[hybrid DFT (HSE06)] Zr2SiGeO8 in I-4m2: θ_D^el = 656.3 K
[DFT (r2SCAN)] Ruddlesden–Popper Sr3Ti2O7 in I4/mmm, P_{Ti}, 1/8 substitution (remark: doubtful: the moment doesn't fit the electron count, so bands are partly filled on this k-mesh): net spin magnetic moment per cell = 0.778 μB, largest atomic spin magnetic moment = 0.157 μB
[LAK] Al2NP(11-20) slab in R3m, film thickness 6.9 Å: ionization potential = 5.54 eV
[MACE-MPA-0 (machine-learned potential)] tetragonal strontium hafnium oxide, Ti_{Sr}, 1/8 substitution: substitution energy E_sub = 3.45 eV
[DFT (PBEsol)] Mn3GaC in R-3m, Si_{Ga}, 1/7 substitution: substitution energy E_sub = -0.40 eV
[hybrid DFT (HSE06)] MgNi2Ga(110) slab in P4/mmm, film thickness 6.2 Å: work function = 4.42 eV
[DFT (PBEsol)] Sc3RhNi2Sn3, (10-10) thin film, film thickness ~13 Å, plane indexed on the ordered lattice, Ti replacing the outermost Sc atoms: magnetic moment = 0.09 μB/atom
[DFT (PBEsol)] BaNiCu2 in R-3m, (11-20) surface, 4.2 Å film: E_surf = 1.07 J/m^2
[DFT (LDA)] Sc5AsTe5(100) slab in C2/m, film thickness 18.1 Å: DOS within ~0.2 eV of E_F = 0.545 states/eV per atom
[hybrid DFT (HSE06)] Mn2AgAl3 in P4/mmm: calculated bandgap energy = 0.00 eV
[HSE06+D3(BJ)] zirconium trisulphide (ZrS3) in P2_1/m, Ge_{S} (site 2 of 3), 1/24 substitution (remark: doubtful: it includes the strain energy of another functional's geometry): substitution energy E_sub = 2.91 eV
[DFT (LDA)] Ge2Si5C in Amm2, neutral O interstitial, 32-atom cell, from the pure elements (remark: doubtful: it includes the strain energy of another functional's geometry): formation energy = -3.72 eV
[SevenNet-0 (machine-learned potential)] Ag3SbO4 in P4_122: enthalpy of formation = -0.68 eV per atom
[DFT (PBEsol)] SnTaO3 in C2, Ga_{Sn} (site 2 of 2), 1/6 substitution (remark: doubtful: the moment doesn't fit the electron count, so bands are partly filled on this k-mesh): net spin magnetic moment per cell = 0.555 μB, largest atomic spin magnetic moment = 0.023 μB
[rVV10] MnRuSe2 in P-4m2, nanosheet, thickness of 3 layers: DOS within ~0.2 eV of E_F = 0.555 states/eV per atom, spin polarisation in the vicinity of the Fermi level = -5.54 %, largest atomic spin magnetic moment = 2.640 μB
[PET-MAD-S 1.6 (machine-learned potential)] BaLa2Pt in R-3m: enthalpy of formation = -0.63 eV per atom
[DFT (LDA)] fcc elemental iron in Fm-3m, Pt_{Fe}, 1/27 substitution: DOS within ~0.4 eV of E_F = 1.728 states/eV per atom, spin polarisation in the vicinity of the Fermi level = -17.72 %, net spin magnetic moment per cell = 63.97 μB, largest atomic spin magnetic moment = 2.492 μB
[DFT (r2SCAN)] Al6N5As in P31m (remark: doubtful): directionally averaged hole effective mass (harmonic mean) = 1.709 m_e
[DFT (r2SCAN)] tungsten digermanide (WGe2) in I4/mmm, Pb_{W}, with 20% lead: DOS within ~0.4 eV of E_F = 0.354 states/eV per atom
[DFT (PBEsol)] Zr3Ni4Si2 in P31m, V_{Ni}^0 (12-fold site), 27-atom cell, chemical potentials of the pure elements: formation energy = 2.53 eV
[DFT (PBEsol)] ordered In0.5Ga0.5S0.5Se0.5(100) slab in Pmn2_1, film thickness 7.7 Å: E_surf = 0.45 J/m^2
[DFT (PBEsol)] TiAl2(010) slab in Pmmn, film thickness 5.6 Å: work function = 4.03 eV
[r2SCAN+SOC] Y5Se5S2 in C2/m, P_{S}, 1/6 substitution: DOS within ~0.4 eV of E_F = 0.140 states/eV per atom
[DFT (r2SCAN)] Pt2NiAl3 in P-4m2, Hg_{Al} (site 1 of 3), 1/12 substitution: cell parameter a = 4.082 angstrom, lattice parameter c = 6.043 angstrom, mean distance between the dopant and its 4 nearest neighbours = 2.672 angstrom, relative variation of the volume per atom = 1.940 %